Calculated properties

- the aqueous cleavage of the Si-O bond of Si(OSiH3)2(OH)-OSiH3 (a cluster model of SiO2) by HF2⁻ with NH4⁺, 3 further explicit waters, etchant at 1 mol/L, its parts already together, associative path: ωB97M-V/SMD//B3LYP-D4 (remark: this method missed its lab check) electronic energy ΔE of the product complex referenced to the free reactants -49.2 kJ mol⁻¹
- wurtzite ZnO (P63mc), Al on Zn's site next to a vacancy of Zn, charge +1, spin 1, about Cs symmetry, nucleus: Zn with 4 O at 1.94 to 2.00 Å, 2.0 Å from the atom with the most spin, mean of 2 alike, the higher in isotropic coupling's size of 2 such: PBEsol on HSE06 geometries (remark: the isotropic part lacks core polarization) isotropic hyperfine coupling constant of ⁶⁷Zn -7.89 MHz, b(⁶⁷Zn) (hyperfine convention A∥ = a + 2b) -1.16 MHz
- CO₂ + CH₃ dissociation channel of the isolated OAc molecule, parent molecule: the neutral radical of the acetato ligand: PBE0-D3(BJ)//ωB97X-D3(BJ) (remark: not checked against measurements) bond strength (BDE, 0 K) -0.44 eV
- Si-Si cleavage reaction between F⁻(aq) and the SiH₂(OH)-SiH₂OH cluster model of silicon, 3 additional explicit waters, etchant concentration 1 mol/L, associative mechanism, alternative to the lowest-energy path located: PBE0-D3(BJ)/SMD//B3LYP-D4 (remark: this method missed its lab check) largest free energy barrier at 25 °C measured from the reactants or any preceding minimum 74.4 kJ mol⁻¹
- an adatom of H on free-standing monolayer GeS (puckered): r²SCAN+rVV10 preferred charge state when the Fermi level lies at the middle of the band gap 1 e
- H₃PO₄-assisted hydrolysis of the Si–O bond in the SiO₂ cluster model Si(OH)₃-OSiH₃ in aqueous solution, extra explicit waters: 3, etchant: 1 M, mechanism: associative: DLPNO-CCSD(T)/CBS//B3LYP-D4 plus ωB97M-V/SMD solvation (remark: this method missed its lab check; the change with temperature is unreliable) base-10 logarithm of the per-bond Eyring rate in s⁻¹ at 80 °C and an etchant concentration of 1 mol L⁻¹ -3.1, base-10 logarithm of the per-bond Eyring rate in s⁻¹ at 160 °C and an etchant concentration of 1 mol L⁻¹ -2.3
- In₂O₃ in the amorphous state, In atom (bonded to 6 O at 2.06 to 2.45 Å), sample 2, generated by quenching, no defect introduced: r²SCAN with semicore states (remark: such values missed their lab check, which had only other elements; a learned potential made the glass) ¹¹⁵In quadrupolar coupling constant C_Q -276 MHz
- Al at the coincidence interface of Mo(110) with N-terminated wurtzite AlN(000-1), one solute atom per 0.84 nm², matched at 6:5 surface cells, rotated by 19.5°, AlN strained by 1.4% and -0.6%: RPBE (remark: not checked against measurements; an idealized interface, with no sites tried inside the AlN) E_seg,min (from a bulk Mo substitutional site, negative if bound) -0.21 eV
- surface-bound HCN on silicon-terminated Mo₅Si₃(110): rev-vdW-DF2 change in zero-point energy upon adsorption 0.05 eV, sum of net atomic Bader charges over the adsorbate -1.46 e, ΔΦ upon adsorption (1 adsorbate per 1.01 nm²) -0.18 eV, highest harmonic wavenumber of the adsorbate 3058 cm-1
- bare Ru(0001), Cl atom (bonded to 3 Ru of the surface; one of 2 alike) of reacted WCl5 (split into Cl3W (on Ru) and 2 × Cl (on Ru)), coverage 0.99 per nm²: RPBE ΔSCF on r²SCAN+rVV10 geometries (remark: not checked against measurements; other products may be lower) Cl 2p3/2 binding energy shift relative to Cl bonded to H in gas-phase HCl (work function of the adsorbate-free surface added) -3.67 eV
- clean α-Al₂O₃(0001) surface, ordered monolayer of the carboxylic acid C3H6O2 (R-COOH → RCOO* + H*, R = ethyl, H* on a surface anion): r²SCAN+rVV10 on rev-vdW-DF2 geometries (remark: not checked against measurements; a small difference, which magnifies errors; at one density or more, a surface atom has sunk, which raises the work function, and another form may be as low) grafting energy per additional molecule between grafting densities of 2.56 and 3.41 nm⁻² (negative = favourable) -2.7 eV, grafting energy per additional molecule between grafting densities of 3.41 and 5.11 nm⁻² (negative = favourable) -2.3 eV
- gas-phase reaction NiBr → Ni + Br: a collision-limit estimate on ωB97M-V//PBE0-D3(BJ) (remark: not checked against measurements; a ground state's spin is unsure) log10 of the upper limit to the high-pressure-limit rate constant (s⁻¹) at 200 °C -20.1, log10 of the upper limit to the high-pressure-limit rate constant (s⁻¹) at 300 °C -14.0, log10 of the upper limit to the high-pressure-limit rate constant (s⁻¹) at 400 °C -9.7